{"compound": "uncovered (110) face of molybdenum", "system": "surface Mo atom (bonded to 2 H and 10 Mo; level with the adsorbate-free surface's top heavy atom; one of 2 alike) beside reacted H2 (split into 2 × H (on Mo)), at a coverage of 0.89/nm²", "method": "r²SCAN ΔSCF on r²SCAN+rVV10 geometries", "remark": "other products may be lower", "Mo 3d5/2 core-level binding energy relative to EF (calibrated against one experimental peak) [eV]": 227.83, "Mo 3d5/2 relative binding energy (substrate line set to zero) [eV]": -0.06, "initial-state contribution to the substrate-referenced molybdenum 3d5/2 binding-energy shift [eV]": 0.07, "final-state (screening) contribution to the Mo 3d5/2 binding energy shift from the substrate line [eV]": -0.13}